Computed values

1. Ti5Cu3 (P-4m2): DFT-PBEsol polycrystalline transverse sound velocity 3.099 km s⁻¹, Θ_D (elastic) 425.0 K
2. Zn₂Hg₂Se₂STe (Pm, #6): DFT-PBEsol polycrystalline transverse sound velocity 1.666 km s⁻¹, Θ_D (elastic) 188.5 K
3. CdHgZn₂Te₃Se (Cm, #8): DFT-PBEsol polycrystalline transverse sound velocity 1.700 km s⁻¹, Θ_D (elastic) 183.7 K
4. Mg₄SSe₂Te (C2/m, #12): DFT-PBEsol polycrystalline transverse sound velocity 3.165 km s⁻¹, Θ_D (elastic) 378.6 K
5. Y₂SbAs (P4/mmm, #123): DFT-PBEsol polycrystalline transverse sound velocity 2.772 km s⁻¹, Θ_D (elastic) 308.0 K
6. Cu2MgTiS2Se2 (Fmm2): DFT-PBEsol polycrystalline transverse sound velocity 1.959 km s⁻¹, Θ_D (elastic) 240.7 K
7. Li4CuNBrCl (Imm2): MACE-MPA-0+D3(BJ) (machine-learned potential) polycrystalline transverse sound velocity 2.637 km s⁻¹, Θ_D (elastic) 349.1 K
8. Li₂Ba₂ZrSe₅ (C2/m, #12): DFT-PBEsol polycrystalline transverse sound velocity 2.062 km s⁻¹, Θ_D (elastic) 232.1 K
9. Fe₃Co₄Ge (P4/mmm, #123): DFT-PBEsol polycrystalline transverse sound velocity 3.153 km s⁻¹, Θ_D (elastic) 470.5 K
10. Ta₆NiPt₃ (Amm2, #38): EAM (force field) polycrystalline transverse sound velocity 1.610 km s⁻¹, Θ_D (elastic) 211.7 K
11. Sc₄S₃O₃ (C2, #5): DFT-PBEsol polycrystalline transverse sound velocity 3.900 km s⁻¹, Θ_D (elastic) 506.1 K
12. FeNi₅Te₆ (R3̄, #148): SevenNet-0 (machine-learned potential) polycrystalline transverse sound velocity 1.184 km s⁻¹, Θ_D (elastic) 152.1 K
13. Fr4ZnAsP (R3m): PET-MAD-S 1.6 (machine-learned potential) polycrystalline transverse sound velocity 0.760 km s⁻¹, Θ_D (elastic) 72.00 K
14. Y2MnRu3Si4 (C222): MACE-MPA-0 (machine-learned potential) polycrystalline transverse sound velocity 3.103 km s⁻¹, Θ_D (elastic) 402.9 K
15. BeSiBiSb (Cc, #9): DFT-PBEsol polycrystalline transverse sound velocity 2.463 km s⁻¹, Θ_D (elastic) 276.5 K
16. Co₄NiAu (P4/mmm, #123): DFT-PBEsol polycrystalline transverse sound velocity 2.791 km s⁻¹, Θ_D (elastic) 410.4 K
17. BaSrC₄ (P1̄, #2): PET-OMat-S (machine-learned potential) polycrystalline transverse sound velocity 1.753 km s⁻¹, Θ_D (elastic) 211.3 K
18. YScP2 (P4/mmm): DFT (LDA) polycrystalline transverse sound velocity 3.996 km s⁻¹, Θ_D (elastic) 488.0 K
19. In2AlP2As (Cm): SevenNet-l3i5+D3(BJ) (machine-learned potential) polycrystalline transverse sound velocity 2.672 km s⁻¹, Θ_D (elastic) 305.0 K
20. MgHgTe2 (P-4m2): DFT-r2SCAN polycrystalline transverse sound velocity 1.540 km s⁻¹, Θ_D (elastic) 158.0 K
21. K2O (Pnma): DFT-PBEsol polycrystalline transverse sound velocity 2.195 km s⁻¹, Θ_D (elastic) 269.9 K
22. In2Ga2AlP5 (I-4m2): DFT-PBEsol polycrystalline transverse sound velocity 3.165 km s⁻¹, Θ_D (elastic) 373.4 K
23. Na₄LiInO₄ (C2, #5): DFT-PBEsol polycrystalline transverse sound velocity 2.468 km s⁻¹, Θ_D (elastic) 338.7 K
24. Hg₈S₆TeSe (Pm, #6): Stillinger-Weber (force field) polycrystalline transverse sound velocity 1.666 km s⁻¹, Θ_D (elastic) 187.1 K
25. TaV2Pd9 (P-3m1): SevenNet-0 (machine-learned potential) polycrystalline transverse sound velocity 2.103 km s⁻¹, Θ_D (elastic) 284.5 K
26. InAl₆Sb₇ (R3m, #160): DFT-r2SCAN polycrystalline transverse sound velocity 2.636 km s⁻¹, Θ_D (elastic) 280.0 K
27. Cu₂CdGeSeS₃ (P1, #1): DFT-PBEsol polycrystalline transverse sound velocity 2.361 km s⁻¹, Θ_D (elastic) 289.7 K
28. AlRhF₆ (R3̄, #148): DFT-PBEsol polycrystalline transverse sound velocity 3.236 km s⁻¹, Θ_D (elastic) 472.9 K
29. Au4Sn3GeAs4 (P1): SevenNet-l3i5 (machine-learned potential) polycrystalline transverse sound velocity 1.242 km s⁻¹, Θ_D (elastic) 140.9 K
30. Cu₂Ga₂STe₃ (C2, #5): DFT-PBEsol polycrystalline transverse sound velocity 2.220 km s⁻¹, Θ_D (elastic) 254.5 K
31. KRbLaYS4 (P2/m): HISS polycrystalline transverse sound velocity 2.749 km s⁻¹, Θ_D (elastic) 298.0 K
32. NiCu2Ag2 (Cm): PET-OMat-S (machine-learned potential) polycrystalline transverse sound velocity 1.746 km s⁻¹, Θ_D (elastic) 244.2 K